Within HSE06 on r2SCAN+rVV10 geometries, (La, Ga) co-substituted perovskite CaTiO₃ (2 La on Ca sites and 2 Ga on Ti sites per 8 formula units) (one quasi-random cell, stress-free, space group Pm) (remark: not checked against measurements) is found to have a theoretical electronic band gap of 3.85 eV.